Simulation summary

When alpha-FeSO4 is calculated with HSE06, the calculated band gap is 4.21 eV.

When Ca2Au4Al3Sn (P-4m2) is calculated with r2SCAN, the occupation n_5p per Sn atom is 3.1 and the centroid of the occupied Sn 5p PDOS (E_F = 0) is -3.51 eV.

When Cu2PdSe4 (Imma) is calculated with r2SCAN, the density of states at the Fermi energy is 0.59 per eV per atom.

We ran r2SCAN on Gd5O4(TeO3)2Br3 (#12) and found that its shortest Te–O bond length is 1.84 Å, its shortest Gd–O bond length is 2.19 Å and its shortest Gd–Br bond length is 3.07 Å.

When Sr3Cr2MoO9 (#164) is calculated with r2SCAN+U, the enthalpy of formation is -2.75 eV/atom.

We ran r2SCAN on Ir2AuSi4 (R-3m) and found that its density of states at the Fermi energy is 0.34 per eV per atom.

We ran r2SCAN on YNi9In2 (#166) and found that its calculated band gap is 0.00 eV.

We ran r2SCAN on LuPt2Be (#63) and found that its shortest Pt–Be bond length is 2.21 Å and its shortest Lu–Pt bond length is 2.92 Å.

When CmOCl (#129) is calculated with r2SCAN, the nearest-neighbour distance d(Cm–O) is 2.32 Å and the nearest-neighbour distance d(Cm–Cl) is 3.10 Å.

We ran r2SCAN on Y3NiZn3Ge2 (#189) (remark: metallic, and in good metals electrons carry most of the heat) and found that its B/G ratio is 1.65, its compressional wave velocity is 4.98 km s⁻¹, its transverse sound velocity is 2.88 km s⁻¹, its average sound velocity is 3.20 km s⁻¹, its θ_D is 358 K and its minimum phonon thermal conductivity is 0.84 W/mK.

We ran r2SCAN on ScZr4Cu (P4/mmm) and found that its average Bader charge of Sc is 0.98 e, its average Bader charge of Zr is 0.15 e and its average Bader charge of Cu is -1.29 e.

We ran r2SCAN+U on NiNb3(PO4)6 (#1) and found that its elastic stiffness C45 is -10.6 GPa, its elastic stiffness C46 is -13.0 GPa and its elastic stiffness C56 is -7.6 GPa.

When Mo5Pt3 (Cmmm) is calculated with r2SCAN, the ω_p is 4.88 eV, the v_F,rms is 4.61 ×10⁵ m/s, the product of resistivity and mean free path is 10.6 ×10⁻¹⁶ Ω m², the minimum plasma frequency is 4.13 eV, the ħω_p (max) is 5.32 eV and the ρλ along the most favorable axis is 9.21 ×10⁻¹⁶ Ω m².

When Mg6AlSn (#123) is calculated with r2SCAN, the D(E_F) with spin-orbit interaction is 0.37 per eV per atom.

When CaAu2ZnGa2 (#164) is calculated with r2SCAN, the imaginary part of the interband dielectric function at 0.5 eV is 29, the imaginary part of the interband dielectric function at 0.75 eV is 26, the imaginary part of the interband dielectric function at 1 eV is 25, the imaginary part of the interband dielectric function at 1.25 eV is 20, the imaginary part of the interband dielectric function at 1.5 eV is 16 and the imaginary part of the interband dielectric function at 2 eV is 23.

We ran HSE06 on SrNb(BO3)2 (#2) and found that its calculated band gap is 1.92 eV.